{"compound": "non-polar orthorhombic ZrO2 (space group Pbcn) doped with 37.5 cat.% Sn", "system": "stress-free, one quasi-random Zr20Sn12O64 cell", "method": "r²SCAN", "remark": "not checked against measurements; the monoclinic phase is strongly distorted", "relative energy with respect to the monoclinic phase [meV per formula unit]": -2.7}
{"compound": "tetragonal polymorph of ZrO2 (P42/nmc) with germanium replacing 12.5% of the host cations", "system": "stress-free, one quasi-random Zr28Ge4O64 cell", "method": "HSE06 on r2SCAN+rVV10 geometries", "remark": "the same calculation in r2SCAN+rVV10 missed its lab check; the monoclinic phase is strongly distorted; the tetragonal cell is distorted, and is tetragonal only on average", "relative energy with respect to the monoclinic phase [meV per formula unit]": 14.5}
{"compound": "tetragonal (P42/nmc) ZrO2 co-doped with Gd on 12.5% and Ce on 6.25% of the cation sites, with compensating vacancies on 3.12% of the O sites", "system": "stress-free, one quasi-random Zr26Gd4Ce2O62 cell", "method": "GGA-PBEsol", "remark": "the same calculation in r2SCAN+rVV10 missed its lab check", "relative energy with respect to the monoclinic phase [meV per formula unit]": -30.6}
{"compound": "tetragonal polymorph of Hf0.5Zr0.5O2 (P42/nmc) with silicon replacing 18.8% of the host cations", "system": "stress-free, one quasi-random Hf13Zr13Si6O64 cell", "method": "GGA-PBEsol", "remark": "the same calculation in r2SCAN+rVV10 missed its lab check; the monoclinic phase is strongly distorted; the tetragonal cell is distorted, and is tetragonal only on average", "relative energy with respect to the monoclinic phase [meV per formula unit]": -17.6}
{"compound": "tetragonal polymorph of Hf0.5Zr0.5O2 (P42/nmc) with titanium replacing 37.5% of the host cations", "system": "stress-free, one quasi-random Ti12Hf10Zr10O64 cell", "method": "LDA", "remark": "the same calculation in r2SCAN+rVV10 missed its lab check; the tetragonal cell is distorted, and is tetragonal only on average", "relative energy with respect to the monoclinic phase [meV per formula unit]": 70.2}
{"compound": "tetragonal polymorph of ZrO2 (P42/nmc) with germanium replacing 25% of the host cations", "system": "stress-free, one quasi-random Zr24Ge8O64 cell", "method": "GGA-PBEsol", "remark": "the same calculation in r2SCAN+rVV10 missed its lab check; the monoclinic phase is strongly distorted; the tetragonal cell is distorted, and is tetragonal only on average", "relative energy with respect to the monoclinic phase [meV per formula unit]": 5.5}
{"compound": "antipolar orthorhombic (Pbca) ZrO2 with La on 12.5% of the cation sites and compensating vacancies on 3.12% of the O sites, with the dopants filling adjacent cation planes in turn, normal to the polar phase's c axis", "system": "stress-free, Zr28La4O62 cell", "method": "LDA", "remark": "not checked against measurements; the antipolar phase is strongly distorted", "relative energy with respect to the monoclinic phase [meV per formula unit]": -50.5}
{"compound": "(Ga, Nb):ZrO2, antipolar orthorhombic Pbca, Ga/(all cations) = 12.5%, Nb/(all cations) = 12.5%", "system": "stress-free, one quasi-random Zr24Ga4Nb4O64 cell", "method": "r²SCAN", "remark": "not checked against measurements", "relative energy with respect to the monoclinic phase [meV per formula unit]": 76.7}
{"compound": "antipolar orthorhombic (Pbca) ZrO2 with Ge on 18.8% of the cation sites", "system": "stress-free, one quasi-random Zr26Ge6O64 cell", "method": "LDA", "remark": "not checked against measurements; the monoclinic phase is strongly distorted", "relative energy with respect to the monoclinic phase [meV per formula unit]": 76.1}
{"compound": "Nd-doped tetragonal (P42/nmc) ZrO2 with Nd on 18.8% of cation sites and compensating vacancies on 4.69% of O sites", "system": "stress-free, one quasi-random Zr26Nd6O61 cell", "method": "r2SCAN+rVV10", "remark": "this method missed its lab check; the tetragonal cell is distorted, and is tetragonal only on average; nearer to cubic than to tetragonal", "relative energy with respect to the monoclinic phase [meV per formula unit]": -98.3}
{"compound": "antipolar orthorhombic (Pbca) HfO2 with Si on 12.5% of the cation sites, with the dopants clustered on neighbouring sites", "system": "stress-free, Hf28Si4O64 cell", "method": "HSE06 on r2SCAN+rVV10 geometries", "remark": "not checked against measurements; the monoclinic phase is strongly distorted", "relative energy with respect to the monoclinic phase [meV per formula unit]": 119.6}
{"compound": "tetragonal polymorph of Hf0.5Zr0.5O2 (P42/nmc) with tin replacing 37.5% of the host cations", "system": "stress-free, one quasi-random Sn12Hf10Zr10O64 cell", "method": "LDA", "remark": "the same calculation in r2SCAN+rVV10 missed its lab check; the monoclinic phase is strongly distorted", "relative energy with respect to the monoclinic phase [meV per formula unit]": 40.1}
{"compound": "tetragonal (P42/nmc) ZrO2 doped with 12.5 cation% Si clustered on neighboring cation sites", "system": "stress-free, Zr28Si4O64 cell", "method": "r2SCAN+rVV10", "remark": "this method missed its lab check; the monoclinic phase is strongly distorted; the tetragonal cell is distorted, and is tetragonal only on average", "relative energy with respect to the monoclinic phase [meV per formula unit]": -42.6}
{"compound": "Li-doped tetragonal (P42/nmc) ZrO2 with Li on 6.25% of cation sites and compensating vacancies on 4.69% of O sites", "system": "stress-free, one quasi-random Zr30Li2O61 cell", "method": "GGA-PBEsol", "remark": "the same calculation in r2SCAN+rVV10 missed its lab check; the tetragonal cell has distorted in this method", "relative energy with respect to the monoclinic phase [meV per formula unit]": 1.6}